We ran r2SCAN+rVV10 on the reaction SiH2* → SiH* + H* (decomposition of an adsorbed fragment; the group's H moves to a surface Si atom that is bonded to its site) bridging neighbouring atoms of two dimers in one row (Si and Si) on otherwise clean Si(001)-2×1 with an in-plane strain of −1.5% (2.29 nm² supercell) (remark: a state with two lone dangling bonds may have a lower, spin-polarized form; its electronic state is in doubt) and found that its new H-Si bond length in the product is 1.49 Å.

When polar orthorhombic (Pca21) HfO2 with La on 12.5% of the cation sites and compensating vacancies on 3.12% of the O sites ((001) film at 0% biaxial strain, one quasi-random Hf28La4O62 cell) is calculated with r2SCAN (remark: not checked against measurements), the mean static dielectric constant at fixed strain is 24.8, the out-of-plane static dielectric constant at fixed strain is 27.3, the mean high-frequency relative permittivity is 4.64, the long-axis (a) static dielectric constant, strain-clamped is 22.5, the strain-clamped static dielectric constant εbb is 24.6 and the static dielectric constant parallel to the polarization axis c at constant strain is 27.3.

We ran LDA on t-Hf0.5Zr0.5O2 (space group P42/nmc) co-doped with 3.12% La and 3.12% Sc on cation sites plus 1.56% compensating V_O per O site (zero stress, one Hf15Zr15LaScO63 special quasirandom structure (SQS)) (remark: not checked against measurements; the tetragonal cell is distorted, and is tetragonal only on average) and found that its mean high-frequency relative permittivity is 5.32.

We ran DD-PBE0 on r2SCAN geometries on interstitially incorporated Mg in amorphous AlN (net charge 0, mean of per-cell minimum-energy sites) (remark: not checked against measurements; a learned potential made the glass) and found that its solution energy relative to a free magnesium atom is -0.71 eV.

When an ordered monolayer of the thiol C11H24S (R-SH → RS* + H*, R = undecyl, H* on a surface anion) on (001) face of bare monoclinic HfO2 (2.53 molecules per square nanometre, with 2 in the computational cell) is calculated with optB88-vdW on rev-vdW-DF2 geometries (remark: not checked against measurements; includes a rearrangement of the surface), the ΔE_rxn per molecule (vs uncoated surface + gas, negative if favourable) is -2.75 eV.

When the reaction MoCp2* + H* → Mo(Cp)* + CpH* on Mo/Si-terminated tetragonal MoSi2(110) is calculated with RPBE//rev-vdW-DF2 (remark: this method puts whole depositions too far uphill), the ΔEr (each adsorbed species calculated separately) is -0.43 eV.

We ran ωB97M-V/C-PCM//B3LYP-D4 with no outer waters and a literature proton hydration energy on the H⁺-consuming reaction of aqueous [SbCl(OH)5]⁻ with Cl⁻ yielding [SbCl2(OH)4]⁻ + H2O (remark: not checked against measurements, and ωB97M-V/SMD's mean absolute error on binding constants is 8.1 log units) and found that its log K at 25 °C is 1.4.

When an isolated Ba⁰–Re⁰ atom pair (lowest-energy state found, separate α and β spatial orbitals) is calculated with scalar-relativistic r2SCAN, the expectation value of the total spin-squared operator S² at r = 1.5 Å is 0.75, the expectation value of the total spin-squared operator S² at r = 1.6 Å is 0.75, the expectation value of the total spin-squared operator S² at r = 1.8 Å is 0.76, the expectation value of the total spin-squared operator S² at r = 2 Å is 3.82, the expectation value of the total spin-squared operator S² at r = 2.2 Å is 3.88 and the expectation value of the total spin-squared operator S² at r = 2.4 Å is 3.91.

When the reaction Cu(hfac)(vtms)* + H* → Cu(vtms)* + Hhfac* on Al-terminated θ-CuAl2(001) (Hhfac: hexafluoroacetylacetone (enol), hfac: hexafluoroacetylacetonate, vtms: vinyltrimethylsilane, SiC5H12) is calculated with harmonic transition-state theory on r2SCAN+rVV10//rev-vdW-DF2 (remark: the same calculation in rev-vdW-DF2 missed its lab check on barriers; only an estimate, as no saddle converged), the log10 of the forward rate coefficient in s⁻¹ per surface site at 200 °C, for unit coverages of the reactants is 4.7, the log10 of the forward rate coefficient in s⁻¹ per surface site at 300 °C, for unit coverages of the reactants is 6.2, the log10 of the forward rate coefficient in s⁻¹ per surface site at 400 °C, for unit coverages of the reactants is 7.2 and the log10 of the backward rate constant in site⁻¹ s⁻¹ at 300 °C and unit coverages is 2.4.

When one H2 molecule in GeS2 in the amorphous state (energetically preferred site in one glass model, centered 3.38 Å from the nearest atom of the unperturbed network, closest approach H–S at 3.24 Å, guest at rest) is calculated with r2SCAN+rVV10 (remark: a learned potential made the glass), the molecular Bader charge is 0.00 e, the bond length r of the molecule is 0.747 Å, the maximum atomic displacement of the glass is 0.05 Å and the glass-network distortion energy ΔE_dist is 0.00 eV.

We ran LAK on r2SCAN geometries on an In atom (bonded to 6 O; 3.09 Å from the defect) at interstitial H (charge -1; as H on metal; nearest metals In at 2.0 Å, In at 2.0 Å, Zn at 2.4 Å, Zn at 2.9 Å and In at 3.1 Å) in low-density a-InGaZnO4 (ρ = 5.53 g/cm³) (remark: such values missed their lab check, which had only other elements; a learned potential made the glass; usually not the lowest form at this charge) and found that its indium-115 quadrupolar coupling C_Q is -311 MHz.

We ran r2SCAN on r2SCAN+rVV10 geometries on a C atom (in C3H9Si; bonded to 3 H and Si; one of 3 alike) of the adsorbed product of the step O-H* + SiMe3(NMe2) → O-SiMe3* + HNMe2 on AlN(10-10) fully covered with Al-OH and N-H groups (one OH per top Al, one H per top N) (areal coverage of 1.08 per square nanometer) (remark: the surface is metastable, as it has a lower form; the product may have lower forms) and found that its ground-state QTAIM charge of C is -0.75 e, its QTAIM charge of C in the presence of the core hole, including the hole's charge is -1.41 e, its adsorbate's uptake of Bader electrons in response to core ionisation (overstates the charge transfer) is 0.08 and its peak-to-peak variation of the initial-state carbon 1s shift among like atoms is 0.28 eV.

We ran rev-vdW-DF2 on r2SCAN+rVV10 geometries on single K atom on free-standing ML 1T-SnS2 with a top-bottom S vacancy pair at the shortest possible separation (remark: the same calculation in r2SCAN+rVV10 missed its lab check) and found that its binding energy at the global-minimum site with respect to the free atom, positive if bound is 2.60 eV and its most favorable site energy, adatom on the perfect sheet as reference is 0.05 eV.

We ran ωB97M-V//ωB97X-D3(BJ) on the gas-phase fragmentation of GaCl(OH)2⁺ to Cl⁺ and neutral Ga(OH)2 (remark: not checked against measurements) and found that its dissociation energy (T = 0 K) is 6.22 eV.

We ran r2SCAN on an O atom (bonded to 3 In and 1 Ga; 3.98 Å from the defect) at interstitial H (charge -1; as a hydroxyl; nearest metals In at 2.6 Å, Ga at 2.6 Å, In at 2.8 Å, In at 2.8 Å and In at 3.1 Å) in amorphous indium gallium oxide with an atomic In:Ga ratio of 3:1 (remark: such values missed their lab check; a learned potential made the glass; it may ionize in a larger cell; metals trap two of the electrons, and in HSE06 such forms are almost never as stable as charge +1; includes a lasting rearrangement of the glass) and found that its C_Q (e²qQ/h) of ¹⁷O is 3.86 MHz and its electric field gradient asymmetry parameter is 0.53.

When the dissociation of gaseous Pd(O2CH)2 into Pd(O2CH) and O2CH is calculated with B2GP-PLYP-D3(BJ)//ωB97X-D3(BJ) (remark: not checked against measurements), the 0 K bond dissociation energy is 3.47 eV.